Co solute atom at a CSL interface of Cu(111) and Mo(110), one solute per 1.11 nm² of interface, lattice-matched at 10:8 surface cells with a 5.3° twist, mismatch strain of 0.3% and -1.7% taken up by Mo by GGA-PBEsol (remark: the same calculation in r2SCAN missed its lab check; an idealized interface, with no sites tried inside the Mo; the conductor would break within itself first) → effect of solute on work of separation, per solute atom, Rice-Wang (positive = cohesion-enhancing, negative = embrittling), Cu-side fracture surface carrying the solute 0.42 eV
m-zirconia, Pd dopant on a Zr site (PdZr), charge +1, spin 1/2, about C1 symmetry, nucleus: Zr with 7 O at 2.05 to 2.36 Å, 2.36 Å from the atom with the most spin by PBEsol on HSE06 geometries (remark: not checked against measurements; a lower, rearranged state exists) → quadrupolar coupling constant of ⁹¹Zr -38.9 MHz
amorphous In-Ga-Zn-O (In:Ga:Zn = 2:3:1), 36 Ga atoms, pristine structure from quench run 6 by r2SCAN meta-GGA (remark: not checked against measurements; a learned potential made the glass) → average initial-state chemical shift in Ga 1s binding energy for the 23 sites that are 4-fold coordinated by oxygen, referenced to the mean over all gallium sites 0.08 eV, average initial-state chemical shift in Ga 1s binding energy for the 13 sites that are 5-fold coordinated by oxygen, referenced to the mean over all gallium sites -0.13 eV
V_As near the interface of coherently strained In0.5Ga0.5P on GaAs(001), 4.9 Å into the GaAs from interface 1, at a site bonded to 4 Ga, Fermi level at the VBM of GaAs, against grey As by HSE06 hybrid DFT (remark: one site in one model; the defect moves or rebonds away from this site; not converged with the cell's size; not checked against measurements) → E_f (q = -2) 5.56 eV, E_f (q = -3) 6.28 eV
HfZrO4 (HZO) in Pc, monoclinic, Y–H complex (Y_Hf–H_i), polar orthorhombic phase, Hf and Zr in alternate (001) planes, charge -1, spin 1/2, about C1 symmetry, nucleus: Zr with 7 O at 2.03 to 2.30 Å, 3.55 Å from the atom with the most spin by DD-PBE0 on HSE06 geometries (remark: not checked against measurements; this charge is never the stable one; the sign means little, as η is near 1) → quadrupolar coupling constant of ⁹¹Zr 21.2 MHz
defect complex of an oxygen vacancy and an added hydrogen atom near the a-HfO2/a-SiO2 heterointerface, a-HfO2 side of interface 1, d = 5.5 Å by HSE06 hybrid DFT (remark: one site in one model; shallow levels aren't counted; the passivant doesn't stay bonded at the defect) → stable charge state at the a-HfO2 VBM 3 e, thermodynamically stable charge state for EF at the a-HfO2 CBM 1 e
H added to a Ga vacancy near the interface of amorphous HfO2 on amorphous InGaZnO4, a-InGaZnO4 side of interface 1, d = 1.0 Å by HSE06 hybrid DFT (remark: one site in one model; a broken-symmetry spin state) → integrated spin density in charge state +4 0.00 Bohr magnetons, d_min of the H atom (bond to O, q = +4) 0.963 Å, IAO charge on the hydrogen atom (q = +4) 0.39 e, Hirshfeld spin population of the most spin-polarized atom, O, charge state +4 -0.51 Bohr magnetons
α-cristobalite SiO2(101) with 4.9 single silanols per nm², band of the O-H stretch of weakly hydrogen-bonded OH bonded to Si (the lower in wavenumber of 2 such; one mode per cell) at the reacting site after the step O-SiMe3* + AlMe3 → O-AlMe2* + SiMe4 (earlier: SiMe3(NMe2) binds at O-H and loses NMe2 as HNMe2), 1.6 nm² cell by GGA-PBEsol (remark: not checked against measurements; the product may have lower forms; rough, from few k-points) → IR band intensity per simulation cell (sum over both field directions parallel to the surface) 490 km/mol
interstitial O near the a-HfO2/a-InGaZn4O7 interface, z = 0.1 Å into a-HfO2 (z = 0 at interface 2), nearest bonded atoms 1 O at q = +2, 2 Hf and 1 In at q = -2 by HSE06 hybrid DFT (remark: one site in one model; the defect moves or rebonds away from this site; not converged with the cell's size; this method missed its lab check; includes rebonding) → mass-weighted distortion ΔQ (0/-2) 17.6 amu^½ Å
the gas-phase dissociation Cr(CO)4(NH3)⁻ → Cr(CO)3(NH3)⁻ + CO by ωB97M-V//ωB97X-D3(BJ) (remark: not checked against measurements; the double hybrid and the other functionals disagree) → dissociation energy (T = 0 K) 1.86 eV
TaSi2 (tantalum disilicide) in P6_222, hexagonal, Ga impurity, rich limits from the elemental reference phases or the onset of spontaneous vacancy formation, neglecting secondary compound phases by RPBE on r2SCAN geometries (remark: the same calculation in r2SCAN missed its lab check) → equilibrium activation energy for diffusion by the Si vacancy mechanism, relative to its most stable site (Ta-rich limit) 1.87 eV, equilibrium Ea for Si-vacancy-assisted diffusion from the ground-state site, Si-rich 2.53 eV
amorphous In-Ga-Zn oxide (In:Ga:Zn = 4:1:1), O atom (bonded to 3 In and 1 Zn at 1.97 to 2.29 Å), defect-free, quenched sample 6 by r2SCAN meta-GGA (remark: such values missed their lab check; a learned potential made the glass) → oxygen-17 quadrupolar coupling C_Q -2.51 MHz, quadrupolar asymmetry 0.43
a-InZnO (In:Zn = 2:1), In atom (bonded to 5 O; 3.17 Å from the defect) at an O vacancy holding two H (charge 0; as two H on metals; the missing O was bonded to 3 In and 1 Zn; nearest metals In at 2.0 Å, In at 2.1 Å, In at 2.4 Å, Zn at 2.7 Å and In at 3.3 Å) by r2SCAN meta-GGA (remark: not checked against measurements; a learned potential made the glass; with the core hole its sign may differ) → In 1s BE shift (initial state only) vs. mean In BE of the defect-free film -0.09 eV, initial-state In 1s core-level binding energy shift relative to the same atom in the defect-free structure -0.10 eV
*SiHI → *SiI + *H on the Co/Si-terminated CoSi2(110) facet by r2SCAN+rVV10//rev-vdW-DF2 (remark: not checked against measurements) → reaction energy at infinite separation of the adsorbed species -0.59 eV
Si-terminated C49-TiSi2(021) with subsurface interstitial B, axes a < c < b, 1.2 B atoms/nm², most stable site up to 2.37 Å deep by rev-vdW-DF2 (remark: the real surface would probably be partly covered by its own adatoms; metastable, as a structure with a displaced host atom lies lower) → largest atomic displacement in the host lattice 0.55 Å, elastic energy of the host crystal 1.01 eV
(001)-oriented polar orthorhombic Hf0.5Zr0.5O2 (space group Pca2_1) between short-circuited (111)-oriented copper electrodes, 8 cation planes thick, ordered alloy, fcc Cu strained to fit the film, abrupt single-domain model, polarization counted from cubic fluorite, polarized from bottom to top, with one O moved from the film's outermost layer into the electrode at the top interface, one per 79 Å², neutral cell, planes counted from the interface that the polarization points away from by r2SCAN+rVV10 (remark: not checked against measurements) → defect-induced Δ(E_band − EF) in cation plane 7 -0.19 eV, defect-induced Δ(E_band − EF) in cation plane 8 -0.11 eV